With r2SCAN-D4//ωB97X-D3(BJ), we obtain for the reactant complex of the gas-phase abstraction Ir(MeCp)(cod) + H → Ir(cyclo[C(CH2)CHCHCHCH])(cod) + H2 (doublet; cod: 1,5-cyclooctadiene) (remark: not checked against measurements) a H(298 K) − ΣH(free reactants, 298 K) of -1.2 kJ mol⁻¹.

With PBE0-D3(BJ)//ωB97X-D3(BJ), we obtain for a reaction intermediate (MoO₂I₂ + HCHO → Mo(HCOO)(OH)I₂, addition, gas phase) (singlet, whose only reacting bonds are the old H-C and the new C-O) (remark: not checked against measurements) a H(298 K) − ΣH(free reactants, 298 K) of -9.0 kJ mol⁻¹.

Calculations on the initial complex of SiH(CH₃)₃ with Al(CH₃)₃ on the gas-phase ligand-exchange pathway to Si(CH₃)₄ + AlH(CH₃)₂ (singlet) with r2SCAN-D4//ωB97X-D3(BJ) (remark: not checked against measurements) yield a H(298 K) − ΣH(free reactants, 298 K) of -32.4 kJ mol⁻¹.

With r2SCAN-D4//ωB97X-D3(BJ), we obtain for the reactant complex of the gas-phase reaction HfCp2Cl2 + Si(OH)3(Si(OH)3) → Hf(Si(OH)3)Cp2Cl + SiCl(OH)3 (singlet; second reactant: a molecular model of an oxygen vacancy, which is an Si-Si bond; surface modeled: silica) (remark: not checked against measurements) a H(298 K) − ΣH(free reactants, 298 K) of -37.6 kJ mol⁻¹.

Calculations on the initial complex of Al(C₂H₅)₃ with SiH₂Cl₂ on the gas-phase ligand-exchange pathway to Al(C₂H₅)₂Cl + SiH₂ClCH₂CH₃ (singlet) with PW6B95-D3(BJ)//ωB97X-D3(BJ) (remark: not checked against measurements) yield a H(298 K) − ΣH(free reactants, 298 K) of -28.9 kJ mol⁻¹.

With PW6B95-D3(BJ)//ωB97X-D3(BJ), we obtain for an intermediate of the gas-phase ligand exchange TaCl5 + AlI3 → TaCl4I + AlClI2 (singlet, with both the old and the new bonds) (remark: not checked against measurements) a H(298 K) − ΣH(free reactants, 298 K) of -93.5 kJ mol⁻¹.

With PW6B95-D3(BJ)//ωB97X-D3(BJ), we obtain for the reactant complex of the gas-phase oxidative addition Ir(C2H4)Cp + H2O → IrH(C2H4)Cp(OH) (singlet) (remark: not checked against measurements) a H(298 K) − ΣH(free reactants, 298 K) of -56.1 kJ mol⁻¹.

With PW6B95-D3(BJ)//ωB97X-D3(BJ), we obtain for the reactant complex for MoCl₅ + Si(NH₂)₄ → Mo(NHSi(NH₂)₃)Cl₄ + HCl in the gas phase (doublet; second reactant: a molecular model of an amino group; surface modeled: silicon nitride) (remark: not checked against measurements) a H(298 K) − ΣH(free reactants, 298 K) of -114.3 kJ mol⁻¹.

Calculations on the reactant complex of the gas-phase ligand exchange Ir(acac)(CO)2 + AlH3 → IrH(CO)2 + AlH2(acac) (singlet; acac: acetylacetonate) with ωB97M-V//ωB97X-D3(BJ) (remark: not checked against measurements) yield a H(298 K) − ΣH(free reactants, 298 K) of -71.6 kJ mol⁻¹.

Calculations on the reactant complex of the gas-phase reaction Al(CH3CH(CH3)O)(CH3)2 + Si(OH)(OSiH3)3 → Al(CH3CH(CH3)O)(CH3)(OH) + Si(CH3)(OSiH3)3 (singlet; second reactant: a molecular model of a lone silanol; surface modeled: silica) with PBE0-D3(BJ)//ωB97X-D3(BJ) (remark: not checked against measurements) yield a H(298 K) − ΣH(free reactants, 298 K) of -96.3 kJ mol⁻¹.

Calculations on the HfHCl₃···SiH₃SiH₂Cl product complex formed by gas-phase ligand exchange between HfCl₄ and Si₂H₆ (singlet) with PBE0-D3(BJ)//ωB97X-D3(BJ) (remark: not checked against measurements) yield a H(298 K) − ΣH(free reactants, 298 K) of 83.9 kJ mol⁻¹.

With PBE0-D3(BJ)//ωB97X-D3(BJ), we obtain for the reactant complex of the gas-phase ligand exchange MoOCl3 + SiH3N(CH3)2 → MoO(N(CH3)2)Cl2 + SiH3Cl (doublet) (remark: not checked against measurements) a H(298 K) − ΣH(free reactants, 298 K) of -112.5 kJ mol⁻¹.